Computed values

| crystal | system | method | remark | result |
|---|---|---|---|---|
| dried amorphous SiO<sub>2</sub> surface exposing strained Si sites (free OH density 1.4 nm⁻²) | reaction [C6H5N]H* + MoO2Cl2 → [C6H5N]MoO2Cl* + HCl at a full inhibitor layer of aniline (bound by aniline → C6H6N* + H*; 1.4 per nm²), less one molecule per cell,, in-plane cell area 1.45 nm², pressure of the gas 10 Pa | transition-state theory on HSE06-D3(BJ)//r2SCAN+rVV10 | not checked against measurements; its electronic state is in doubt; one patch of a glass that a learned potential made; the slab has a lower form; with estimated vibrations | log₁₀ of the net reaction rate per surface site (s⁻¹) at 250 °C, side reactions ignored -6.2; log₁₀ of the net reaction rate per surface site (s⁻¹) at 400 °C, side reactions ignored -4.9; log₁₀ of the net reaction rate per surface site (s⁻¹) at 550 °C, side reactions ignored -4.0 |
| amorphous Si<sub>3</sub>N<sub>4</sub> with 4.3×10¹⁴ cm⁻² NH<sub>2</sub> and 4.3×10¹⁴ cm⁻² NH | reaction N-H* + HfCl4 → N-HfCl3* + HCl at a full inhibitor layer of hexafluoroacetylacetone (enol) (bound by Hhfac + NH2* → C5HO2F6* + NH3; 1.7 per nm²), less one molecule per cell,, in-plane cell area 1.16 nm², pressure of the gas 10 Pa | transition-state theory on HSE06-D3(BJ)//r2SCAN+rVV10 | not checked against measurements; an unconfirmed saddle; its edge-sharing tetrahedra may be unusually reactive; one patch of a glass that a learned potential made; the slab has a lower form; with estimated vibrations | log₁₀ of the net reaction rate per surface site (s⁻¹) at 150 °C, side reactions ignored -2.8; log₁₀ of the net reaction rate per surface site (s⁻¹) at 250 °C, side reactions ignored 0.4; log₁₀ of the net reaction rate per surface site (s⁻¹) at 350 °C, side reactions ignored 2.5 |
| amorphous HfO<sub>2</sub> surface with an OH density of 6.7 nm⁻² | reaction CH3O3S* + H* → MeSO3H at a full inhibitor layer of methanesulfonic acid (bound by MeSO3H + OH* → CH3SO3* + H2O; 4.2 per nm²), 1.19 nm² of surface per supercell | transition-state theory on optB88-vdW//r2SCAN+rVV10 | r2SCAN+rVV10 missed its lab check on layers' densities and losses; a higher saddle may lie on the way; one patch of a glass that a learned potential made; the loss may only thin the layer | log₁₀ of the net reaction rate per surface site (s⁻¹) at 150 °C, side reactions ignored -6.6; log₁₀ of the net reaction rate per surface site (s⁻¹) at 250 °C, side reactions ignored -1.7; log₁₀ of the net reaction rate per surface site (s⁻¹) at 350 °C, side reactions ignored 1.5; log₁₀ of the net reaction rate per surface site (s⁻¹) at 450 °C, side reactions ignored 3.9 |
| bare Ru(0001) | reaction HfI4 → HfI3* + I* at a full inhibitor layer of acetic acid (bound by AcOH → C2H3O2* + ½ H2; 7.6 per nm²), less one molecule per cell,, 1.57 nm² cell, gas at 10 Pa | transition-state theory on optB88-vdW//r2SCAN+rVV10 | not checked against measurements; from a constrained structure, not a true saddle; the top may be a constrained point on the way into the layer; with estimated vibrations | log₁₀ of the net reaction rate per surface site (s⁻¹) at 150 °C, side reactions ignored -4.0; log₁₀ of the net reaction rate per surface site (s⁻¹) at 250 °C, side reactions ignored -3.4; log₁₀ of the net reaction rate per surface site (s⁻¹) at 350 °C, side reactions ignored -2.9 |
| bare W(110) surface | reaction [C4H12NSi]* + Mo(NtBu)2(NMe2)2 → NMe2* + [C4H12NSi]Mo(NtBu)2(NMe2)* (Mo(NtBu)2(NMe2)2 = bis(tert-butylimido)bis(dimethylamido)molybdenum) at a full inhibitor layer of bis(dimethylamino)dimethylsilane (bound by SiMe2(NMe2)2 → SiC4H12N* + C2H6N*; 1.3 per nm²), in-plane cell area 1.48 nm², pressure of the gas 10 Pa | transition-state theory on rev-vdW-DF2//r2SCAN+rVV10 | not checked against measurements; a higher saddle may lie on the way; with estimated vibrations | log₁₀ of the net reaction rate per surface site (s⁻¹) at 150 °C, side reactions ignored -40.1; log₁₀ of the net reaction rate per surface site (s⁻¹) at 250 °C, side reactions ignored -33.7; log₁₀ of the net reaction rate per surface site (s⁻¹) at 350 °C, side reactions ignored -29.4 |
| amorphous Al<sub>2</sub>O<sub>3</sub> surface with an OH density of 7.2 nm⁻² | reaction O-H* + PH2(tBu) → O-PH(tBu)* + H2 (PH2(tBu) = (tert-butyl)phosphine), in-plane cell area 1.11 nm², pressure of the gas 10 Pa | transition-state theory on HSE06-D3(BJ)//r2SCAN+rVV10 | r2SCAN+rVV10 missed its lab check on sticking probabilities; a lower path may exist; one patch of a glass that a learned potential made; the slab has a lower form; with estimated vibrations | log₁₀ of the net reaction rate per surface site (s⁻¹) at 150 °C, side reactions ignored -19.5; log₁₀ of the net reaction rate per surface site (s⁻¹) at 250 °C, side reactions ignored -16.1; log₁₀ of the net reaction rate per surface site (s⁻¹) at 350 °C, side reactions ignored -13.7; log₁₀ of the net reaction rate per surface site (s⁻¹) at 450 °C, side reactions ignored -12.0 |